Compound; Space group; Case; Functional; Remark; Result
ordered Rb0.5Li0.5Cl; No. 63; (100) slab, 8.2 Å film; HSE06; -; EA 1.46 eV
MoSi2-type PdTi2; -; Pt incorporated on the Pd sublattice, 5.56% Pt; TASK; -; near-Fermi-level density of states (DOS, window half-width ≈ 0.4 eV) 0.606 states/eV per atom
HfK2H6; No. 189; (10-10) slab, 16.3 Å film; WC; -; ionisation energy 3.95 eV
CuSr2O2Br; No. 166; (11-20) slab, 4.0 Å film; HSE06; -; "mean distance to the closest neighbouring atom 2.174 Å; height difference between the highest and lowest nuclei in the film 2.403 Å; minimum distance between any two atoms 1.793 Å"
MoOCl3 (molybdenum oxytrichloride); No. 5; N incorporated on the O sublattice, 1 in 6; PBEsol+DMFT; -; "largest lasting magnetic moment of any d shell in the paramagnetic regime 0.878 Bohr magnetons; largest instantaneous d-shell magnetic moment 1.725 Bohr magnetons"
Zn4Ca5Ge; -; (110)-cut slab, about 10 Å thick (on the ordered crystal's own axes), with Sr for the outermost Ca; r2SCAN; -; near-Fermi-level density of states (DOS, window half-width ≈ 0.2 eV) 0.732 states/eV per atom
GaInZnSe3Te; No. 1; neutral interstitial Se, 35-atom cell, from the pure elements; HSE06; doubtful: it includes the strain energy of another functional's geometry; E_form 1.36 eV
TaHf3S2Se6; No. 10; 2D sheet, 2 layers; r2SCAN+D3(BJ); doubtful; near-Fermi-level density of states (DOS, window half-width ≈ 0.2 eV) 0.346 states/eV per atom
SnGa3Au4Ca2; No. 21; Cu incorporated on the Au sublattice (site 3 of 3), 1 in 12; r2SCAN; -; "unit-cell edge length a 6.234 Å; unit-cell edge length b 6.286 Å; c 10.70 Å; ⟨d⟩ from the doped site to its 5 NNs 2.528 Å; volumetric strain based on volume per atom -1.294 %"
Ir2BaBP; No. 107; -; vdW-DF-C09; -; near-Fermi-level density of states (DOS, window half-width ≈ 0.4 eV) 0.282 states/eV per atom
CuAgCa4N2; No. 38; (010) slab, 3.5 Å film; r2SCAN; -; specific surface energy 0.89 J/m²
CmCl3; No. 176; (0001) slab, 8.2 Å film; optPBE-vdW; doubtful: it includes the strain energy of another functional's geometry; specific surface energy 0.42 J/m²
Al2PdZr2; No. 127; (100) slab, 12.9 Å film; HSE12; doubtful: it includes the strain energy of another functional's geometry; specific surface energy 2.06 J/m²
PdRb2Cl3I; No. 38; (110) slab, 4.1 Å film; PET-OMat-S (machine-learned potential); -; specific surface energy 0.10 J/m²
β-MoSi2; P6222; Nb substituting for Si, 1 in 18; LDA; -; computed E_gap (HOMO-LUMO) 0.000 eV
WCa3N3; No. 176; (0001) slab, 12.5 Å film; LDA; -; work function Φ 2.13 eV
ordered In0.375Ga0.625Sb; No. 156; Pb incorporated on the Ga sublattice (site 1 of 5), 1 in 15; r2SCAN+rVV10; doubtful; energy of substitution 0.85 eV
CeCo4B4-type Rh4YB4; -; Ga incorporated on the B sublattice, 1 in 16; N12; -; near-Fermi-level density of states (DOS, window half-width ≈ 0.4 eV) 0.414 states/eV per atom
Sn2CuAu; No. 164; (10-10) slab, 7.3 Å film; PBEsol; -; work function Φ 4.29 eV
HCuOF; No. 14; Ag incorporated on the Cu sublattice, 1 in 8; TM; doubtful: the moment doesn't fit the electron count, so bands are partly filled on this k-mesh; "net spin magnetisation per cell 1.016 Bohr magnetons; maximum atom-resolved spin moment 0.671 Bohr magnetons"
CuAg; No. 166; Ir incorporated on the Cu sublattice, 1 in 16; BEEF-vdW; doubtful: it includes the strain energy of another functional's geometry; energy of substitution 0.65 eV
KTaO3 (potassium tantalum oxide); No. 221; Pd incorporated on the Ta sublattice, 1 in 7; PBEsol; doubtful; energy of substitution 10.65 eV
Al4RuMo; No. 65; -; PET-OMAD-S (machine-learned potential); -; formation energy -0.37 eV atom⁻¹
RhCa3Sr; No. 166; -; r2SCAN; -; "unit-cell edge length a 7.998 Å; c 9.780 Å"
ZrHf2S3Se3; No. 157; 2D sheet, 2 layers; rVV10; -; ionisation energy 5.94 eV
CoLaSrH6; No. 216; (110) slab, 5.1 Å film; PBEsol; -; work function Φ 2.75 eV
ZrW2MoN2; P4mm; (110) surface, 8.5 Å film; HSE06; -; work function Φ 3.94 eV
ordered Ta0.5Nb0.5W3; No. 47; -; HSE06; -; computed band gap E_g 0.00 eV
Sn3Cu2Au; No. 164; In incorporated on the Sn sublattice (site 2 of 3), 1 in 18; SG4; -; near-Fermi-level density of states (DOS, window half-width ≈ 0.4 eV) 0.335 states/eV per atom
PtIr3; No. 139; -; PET-MAD-S 1.6 (machine-learned potential); -; formation energy 0.06 eV atom⁻¹
PdPt6V; No. 123; neutral vanadium monovacancy, 32-atom cell, from the pure elements; PET-OMat-S (machine-learned potential); -; E_form 2.59 eV
In2B2As3Sb; No. 8; -; r2SCAN; -; formation energy 0.10 eV atom⁻¹